Calculated properties

Si dangling-bond site backed by three N and substituted with As, near the interface of Si3N4 on the polar orientations of Al0.25Ga0.75N, 1.0 Å into the amorphous Si3N4 from interface 2, the N face, (000-1), of Al0.25Ga0.75N against Si3N4 by HSE06 (remark: one site in one model; includes a wider rearrangement of the stack; this method missed its lab check) => ε(-1/-2) − E_VBM, Al0.25Ga0.75N 3.59 eV
N on O's site near the interface of SiO2 on the polar faces of Al0.25Ga0.75N, 5.5 Å into the amorphous SiO2 from interface 2, the N face, (000-1), of Al0.25Ga0.75N against SiO2, at a site bonded to 2 Si by HSE06 (remark: one site in one model; not converged with the cell's size; this method missed its lab check) => ε(+2/+1) − E_VBM, Al0.25Ga0.75N 1.32 eV, (+2/+1) charge transition level below the CBM of Al0.25Ga0.75N 2.40 eV, thermodynamic charge-state transition energy (+2/+1) measured from the valence band top of amorphous SiO2 2.16 eV, E_CBM(a-SiO2) − ε(+2/+1) 5.32 eV